DFT results

Task: estimate the r2SCAN meta-GGA result for an O atom (bonded to 4 Zn; 3.16 Å from the defect) at an O vacancy (charge 0; the missing O was bonded to 5 Zn; nearest metals Zn at 1.9 Å, Zn at 2.0 Å, Zn at 2.1 Å, Zn at 2.4 Å and Zn at 2.6 Å) in amorphous Ga-Zn oxide (Ga:Zn = 1:5) (remark: such values missed their lab check; a learned potential made the glass).
Answer: oxygen-17 quadrupolar coupling C_Q -2.92 MHz and asymmetry parameter of the nuclear quadrupole interaction 0.81

Q: What does ωB97M-V/SMD//B3LYP-D4 give for the second transition state of F⁻ attack on the SiO2 model cluster SiF3-OSiH3 in aqueous solution (Si–O cleavage pathway) (6 further explicit waters, etchant at 1 mol/L, associative path; at this point: Si-O forms)?
A: The Si–O(leaving group) Wiberg bond index is 0.65, the q_IAO(central Si) is 2.03 e, the charge of the departing O atom in the intrinsic atomic orbital basis is -1.01 e and the Wiberg index of the developing Si···O bond is 0.05.

Task: estimate the RPBE//r2SCAN+rVV10 result for the removal of one surface atom as H2S(g) on single-layer MoS2 with 8.6 adsorbed H atoms per nm² (1.40 nm² cell) (remark: not checked against measurements; a rebuilt layer, which a real surface needn't reach; an upper bound; its electronic state is in doubt).
Answer: lowest removal energy found among the sites, with any ligands supplied by the surface -1.57 eV

Q: What does optB86b-vdW on r2SCAN geometries give for vacancy-mediated In diffusion in HfN (space group No. 225) (on Hf's site, paired with a vacancy of Hf) (remark: the same calculation in r2SCAN missed its lab check)?
A: The Ea for diffusion at constant cv is 4.44 eV.